First-principles data

Q: What does r2SCAN + T-matrix and Boltzmann transport give for the As_{Zn} defect in ZnInGaO₄ (IGZO) in R3m, #160 (ordered model, charge +3, no free-carrier scattering, 1e20 defects/cm³, 300 K, relaxation-time approximation) (remark: this method missed its lab check on dopants that give free carriers; the defect's scattering is probably a little low; the real, disordered material conducts heat much less well)?
A: The MFP below which phonons contribute 50% of the lattice thermal conductivity is 280 nm.